First-principles data

r2SCAN-D4//ωB97X-D3(BJ) gives the gas-phase dissociative ionization e⁻ + Ta(NEt)F3 → Ta(NEt)F2 + F⁺ + 2 e⁻ (remark: not checked against measurements) a thermochemical threshold at 0 K of 24.04 eV.

r2SCAN-D4//ωB97X-D3(BJ) gives the gas-phase dissociative ionization e⁻ + AlCl2(OtBu) → AlCl2⁺ + OtBu + 2 e⁻ (remark: not checked against measurements) a thermochemical threshold at 0 K of 12.62 eV.

r2SCAN-D4//ωB97X-D3(BJ) gives the gas-phase dissociative ionization e⁻ + Me2SO2 → CH3SO2⁺ + CH3 + 2 e⁻ (parent molecule: dimethyl sulfone) (remark: not checked against measurements) a thermochemical threshold at 0 K of 11.51 eV.

ωB97M-V//ωB97X-D3(BJ) predicts that the gas-phase dissociative ionization e⁻ + Ag(PH3) → Ag⁺ + PH3 + 2 e⁻ (remark: not checked against measurements) has a thermochemical threshold at 0 K of 7.43 eV.

r2SCAN-D4//ωB97X-D3(BJ) predicts that the gas-phase dissociative electron attachment e⁻ + CF3CF=CH2 → CF3 + CH2=CF⁻ (parent molecule: 2,3,3,3-tetrafluoropropene) (remark: not checked against measurements) has a thermochemical threshold at 0 K of 2.95 eV.

ωB97M-V//ωB97X-D3(BJ) gives the electron-attachment-induced fragmentation of vapor-phase InHI₂ into InI₂⁻ and neutral H (remark: not checked against measurements) a thermochemical threshold at 0 K of -0.56 eV.

CCSD(T)//ωB97X-D3(BJ) gives the gas-phase dissociative ionization e⁻ + Me2NNH2 → NMe2⁺ + NH2 + 2 e⁻ (parent molecule: 1,1-dimethylhydrazine) (remark: a ground state's spin is unsure; the ion is taken intact, though it has a lower isomer) a thermochemical threshold at 0 K of 11.52 eV.

B2GP-PLYP-D3(BJ)//ωB97X-D3(BJ) predicts that the gas-phase ion-pair formation e⁻ + InHMeCl → InHMe⁺ + Cl⁻ + e⁻ (remark: not checked against measurements) has a thermochemical threshold at 0 K of 6.92 eV.

ωB97M-V//ωB97X-D3(BJ) gives the gas-phase dissociative ionization e⁻ + IrHCl → IrCl⁺ + H + 2 e⁻ (remark: not checked against measurements) a thermochemical threshold at 0 K of 11.85 eV.

r2SCAN-D4//ωB97X-D3(BJ) gives the gas-phase dissociative electron attachment e⁻ + Si2Me6 → SiMe3⁻ + SiMe3 (remark: not checked against measurements) a thermochemical threshold at 0 K of 2.45 eV.

ωB97M-V//ωB97X-D3(BJ) gives the formation of the CrCl⁺/Cl⁻ ion pair in electron collisions with free CrCl₂ molecules (remark: not checked against measurements) a thermochemical threshold at 0 K of 8.42 eV.

ωB97M-V//ωB97X-D3(BJ) predicts that the electron-attachment-induced fragmentation of vapor-phase RuF₃Cl into RuF₂Cl⁻ and neutral F (remark: not checked against measurements; a ground state's spin is unsure) has a thermochemical threshold at 0 K of -0.22 eV.

PBE0-D3(BJ)//ωB97X-D3(BJ) gives the gas-phase ion-pair formation e⁻ + SnCl3(OPh) → SnCl2(OPh)⁺ (rearranged) + Cl⁻ + e⁻ (remark: not checked against measurements) a thermochemical threshold at 0 K of 7.28 eV.

PBE0-D3(BJ)//ωB97X-D3(BJ) gives the gas-phase dissociative ionization e⁻ + SiH2(NMe2)2 → SiH(NMe2)2 + H⁺ + 2 e⁻ (remark: not checked against measurements) a thermochemical threshold at 0 K of 17.34 eV.

B2GP-PLYP-D3(BJ)//ωB97X-D3(BJ) predicts that NbF₂⁺ formation from gas-phase NbF₃ (e⁻ + NbF₃ → NbF₂⁺ + F + 2e⁻) (remark: not checked against measurements; a ground state's spin is unsure) has a thermochemical threshold at 0 K of 13.76 eV.

B2GP-PLYP-D3(BJ)//ωB97X-D3(BJ) predicts that the gas-phase dissociative electron attachment e⁻ + GeMe2F2 → GeMeF2 + CH3⁻ (remark: not checked against measurements) has a thermochemical threshold at 0 K of 3.53 eV.

PBE0-D3(BJ)//ωB97X-D3(BJ) gives the gas-phase ion-pair formation e⁻ + Mo(O)MeCl → MoOCl⁺ + CH3⁻ + e⁻ (remark: not checked against measurements) a thermochemical threshold at 0 K of 11.17 eV.

B2GP-PLYP-D3(BJ)//ωB97X-D3(BJ) gives the gas-phase dissociative ionization e⁻ + Ge(dmamp) → Ge + dmamp⁺ (rearranged) + 2 e⁻ (dmamp: 1-dimethylamino-2-methyl-2-propoxo) (remark: not checked against measurements; an atom's spin-orbit lowering may be too small) a thermochemical threshold at 0 K of 9.02 eV.

ωB97M-V//ωB97X-D3(BJ) predicts that the B(AsH₃) + Cl⁺ + 2e⁻ channel in the electron ionization of gas-phase BCl(AsH₃) (remark: not checked against measurements; the neutral has a lower form) has a thermochemical threshold at 0 K of 18.16 eV.

r2SCAN-D4//ωB97X-D3(BJ) gives the electron-attachment-induced fragmentation of vapor-phase WOCl₃ into WCl₃⁻ and neutral O (remark: not checked against measurements) a thermochemical threshold at 0 K of 5.51 eV.

CCSD(T)//ωB97X-D3(BJ) predicts that the gas-phase dissociative electron attachment e⁻ + MoOCl(OEt) → MoOCl⁻ + OEt (remark: not checked against measurements; some of this molecule's thresholds have a large triples correction; a ground state's spin is unsure; a structure keeps a stray imaginary mode) has a thermochemical threshold at 0 K of 2.67 eV.

CCSD(T)//ωB97X-D3(BJ) predicts that the gas-phase dissociative electron attachment e⁻ + AlMe(NMe2) → Al(NMe2) + CH3⁻ (remark: not checked against measurements) has a thermochemical threshold at 0 K of 1.58 eV.

CCSD(T)//ωB97X-D3(BJ) gives electron-impact ion-pair formation from gas-phase NiCl₂(NH₃) producing NiCl₂⁻ and NH₃⁺ (remark: not checked against measurements) a thermochemical threshold at 0 K of 8.32 eV.

PBE0-D3(BJ)//ωB97X-D3(BJ) predicts that the CuCl + H⁺ + 2e⁻ channel in the electron ionization of gas-phase CuHCl (remark: not checked against measurements) has a thermochemical threshold at 0 K of 15.11 eV.